1. strontium copper fluoride Sr2CuF6 [#64], neutral fluorine-site vacancy (3-fold site), 36-atom supercell: r2SCAN net spin moment of the cell 3.001 μB, largest spin moment on one atom 0.717 μB
2. ordered GaP0.625As0.375 [#156], germanium substituting for gallium (site 2 of 8), 1 out of 24: PBEsol (remark: doubtful) net spin moment of the cell 0.250 μB, largest spin moment on one atom 0.036 μB
3. ferric arsenate [#5], manganese substituting for iron, 1 out of 4: r2SCAN net spin moment of the cell 1 μB, largest spin moment on one atom 3.893 μB
4. intermetallic FePd5Au2 [#139], manganese substituting for iron, 1 out of 4: HISS (remark: doubtful: the cells may be in different spin or electronic states, so their differences needn't come from the stated change) net spin moment of the cell 0.118 μB
5. SSe2 [#4], arsenic substituting for selenium (site 2 of 2), 1 out of 24: r²SCAN+rVV10 net spin moment of the cell 1 μB, largest spin moment on one atom 0.327 μB
6. rubidium nickel fluoride Rb3NiF7 [#127], sulfur substituting for fluorine (6-fold site), 1 out of 28: r²SCAN+rVV10 net spin moment of the cell 1 μB, largest spin moment on one atom 1.346 μB
7. ordered In0.5Al0.5P0.5Sb0.5 [#160], neutral phosphorus-site vacancy (next to 3 Al and 1 In), 32-atom supercell: r2SCAN (remark: doubtful: the moment doesn't fit the electron count, so bands are partly filled on this k-mesh) net spin moment of the cell 0.774 μB, largest spin moment on one atom 0.118 μB
8. layered hexagonal MgMoN2, silver substituting for molybdenum, 1 out of 8: PBEsol+SOC (remark: doubtful: the moment doesn't fit the electron count, so bands are partly filled on this k-mesh) net spin moment of the cell 1.681 μB, largest spin moment on one atom 0.258 μB, largest orbital moment on one atom, in size 0.076 μB